{"formula": "Rb3Ag2PbCl9", "sg": "P-3m1", "xc": "r2SCAN+rVV10", "volume-normalized absorption cross section of a small nanosphere in water (400–700 nm) [μm²/μm³]": 9.8, "volume-normalized absorption cross section of a small nanosphere in water (700–1350 nm) [μm²/μm³]": 26}
{"formula": "AuCu3-type ScPd3", "xc": "DFT (r2SCAN)", "volume-normalized absorption cross section of a small nanosphere in water (400–700 nm) [μm²/μm³]": 8.1, "volume-normalized absorption cross section of a small nanosphere in water (700–1350 nm) [μm²/μm³]": 5.7}
{"formula": "HfTi2Mn", "sg": "Immm", "xc": "DFT (r2SCAN)", "volume-normalized absorption cross section of a small nanosphere in water (400–700 nm) [μm²/μm³]": 9.8, "volume-normalized absorption cross section of a small nanosphere in water (700–1350 nm) [μm²/μm³]": 4.0}
{"formula": "D019 Fe3Ga", "sg": "P6_3/mmc", "xc": "DFT (r2SCAN)", "volume-normalized absorption cross section of a small nanosphere in water (400–700 nm) [μm²/μm³]": 15, "volume-normalized absorption cross section of a small nanosphere in water (700–1350 nm) [μm²/μm³]": 4.7}
{"formula": "CaAuInAl", "sg": "Amm2", "xc": "DFT (r2SCAN)", "volume-normalized absorption cross section of a small nanosphere in water (400–700 nm) [μm²/μm³]": 12, "volume-normalized absorption cross section of a small nanosphere in water (700–1350 nm) [μm²/μm³]": 5.9}
{"formula": "DyPdPb", "sg": "P-62m", "xc": "DFT (r2SCAN)", "volume-normalized absorption cross section of a small nanosphere in water (400–700 nm) [μm²/μm³]": 14, "volume-normalized absorption cross section of a small nanosphere in water (700–1350 nm) [μm²/μm³]": 3.4}
{"formula": "Ca2AgSb2", "sg": "C2/m", "xc": "r2SCAN+rVV10", "volume-normalized absorption cross section of a small nanosphere in water (400–700 nm) [μm²/μm³]": 15, "volume-normalized absorption cross section of a small nanosphere in water (700–1350 nm) [μm²/μm³]": 4.3}
{"formula": "Ca2Ru2GeSi", "sg": "P4mm", "xc": "DFT (r2SCAN)", "volume-normalized absorption cross section of a small nanosphere in water (400–700 nm) [μm²/μm³]": 17, "volume-normalized absorption cross section of a small nanosphere in water (700–1350 nm) [μm²/μm³]": 6.0}
{"formula": "RhPt2Al4", "sg": "R-3m", "xc": "DFT (r2SCAN)", "volume-normalized absorption cross section of a small nanosphere in water (400–700 nm) [μm²/μm³]": 22, "volume-normalized absorption cross section of a small nanosphere in water (700–1350 nm) [μm²/μm³]": 5.8}
{"formula": "YRh", "sg": "Cmcm", "xc": "DFT (r2SCAN)", "volume-normalized absorption cross section of a small nanosphere in water (400–700 nm) [μm²/μm³]": 13, "volume-normalized absorption cross section of a small nanosphere in water (700–1350 nm) [μm²/μm³]": 3.8}
{"formula": "BaNi2Al5", "sg": "Immm", "xc": "DFT (r2SCAN)", "volume-normalized absorption cross section of a small nanosphere in water (400–700 nm) [μm²/μm³]": 16, "volume-normalized absorption cross section of a small nanosphere in water (700–1350 nm) [μm²/μm³]": 5.9}
{"formula": "Ca2Au3Ga", "sg": "Cm", "xc": "DFT (r2SCAN)", "volume-normalized absorption cross section of a small nanosphere in water (400–700 nm) [μm²/μm³]": 23, "volume-normalized absorption cross section of a small nanosphere in water (700–1350 nm) [μm²/μm³]": 6.9}
{"formula": "Ba2Sc2Bi2S", "sg": "I4/mmm", "xc": "r2SCAN+rVV10", "volume-normalized absorption cross section of a small nanosphere in water (400–700 nm) [μm²/μm³]": 14, "volume-normalized absorption cross section of a small nanosphere in water (700–1350 nm) [μm²/μm³]": 7.2}
{"formula": "LaCo4P12", "sg": "Im-3", "xc": "DFT (r2SCAN)", "volume-normalized absorption cross section of a small nanosphere in water (400–700 nm) [μm²/μm³]": 5.4, "volume-normalized absorption cross section of a small nanosphere in water (700–1350 nm) [μm²/μm³]": 7.4}
{"formula": "LaRhPt", "sg": "P-6m2", "xc": "DFT (r2SCAN)", "volume-normalized absorption cross section of a small nanosphere in water (400–700 nm) [μm²/μm³]": 10, "volume-normalized absorption cross section of a small nanosphere in water (700–1350 nm) [μm²/μm³]": 2.4}
{"formula": "Zr3Ir2CuAl3", "sg": "P-62m", "xc": "DFT (r2SCAN)", "volume-normalized absorption cross section of a small nanosphere in water (400–700 nm) [μm²/μm³]": 13, "volume-normalized absorption cross section of a small nanosphere in water (700–1350 nm) [μm²/μm³]": 3.7}
{"formula": "Sr2PdCu3As4", "sg": "P-4m2", "xc": "DFT (r2SCAN)", "volume-normalized absorption cross section of a small nanosphere in water (400–700 nm) [μm²/μm³]": 23, "volume-normalized absorption cross section of a small nanosphere in water (700–1350 nm) [μm²/μm³]": 8.9}
{"formula": "Sr3Ag9Zn2", "sg": "Immm", "xc": "DFT (r2SCAN)", "volume-normalized absorption cross section of a small nanosphere in water (400–700 nm) [μm²/μm³]": 27, "volume-normalized absorption cross section of a small nanosphere in water (700–1350 nm) [μm²/μm³]": 3.7}
{"formula": "Zr5Pb3Si", "sg": "P6_3/mcm", "xc": "DFT (r2SCAN)", "volume-normalized absorption cross section of a small nanosphere in water (400–700 nm) [μm²/μm³]": 13, "volume-normalized absorption cross section of a small nanosphere in water (700–1350 nm) [μm²/μm³]": 4.6}
{"formula": "BaPd2Si2", "sg": "Cmcm", "xc": "DFT (r2SCAN)", "volume-normalized absorption cross section of a small nanosphere in water (400–700 nm) [μm²/μm³]": 21, "volume-normalized absorption cross section of a small nanosphere in water (700–1350 nm) [μm²/μm³]": 8.1}
{"formula": "CaSc2AlO", "sg": "P4/mmm", "xc": "DFT (r2SCAN)", "volume-normalized absorption cross section of a small nanosphere in water (400–700 nm) [μm²/μm³]": 18, "volume-normalized absorption cross section of a small nanosphere in water (700–1350 nm) [μm²/μm³]": 3.7}
{"formula": "RhCu5Al6", "sg": "Cmmm", "xc": "DFT (r2SCAN)", "volume-normalized absorption cross section of a small nanosphere in water (400–700 nm) [μm²/μm³]": 12, "volume-normalized absorption cross section of a small nanosphere in water (700–1350 nm) [μm²/μm³]": 4.5}
{"formula": "Ti3MnRh2Ga3", "sg": "P-62m", "xc": "DFT (r2SCAN)", "volume-normalized absorption cross section of a small nanosphere in water (400–700 nm) [μm²/μm³]": 8.4, "volume-normalized absorption cross section of a small nanosphere in water (700–1350 nm) [μm²/μm³]": 3.0}
{"formula": "Ta4Ir", "sg": "I4/m", "xc": "DFT (r2SCAN)", "volume-normalized absorption cross section of a small nanosphere in water (400–700 nm) [μm²/μm³]": 12, "volume-normalized absorption cross section of a small nanosphere in water (700–1350 nm) [μm²/μm³]": 3.7}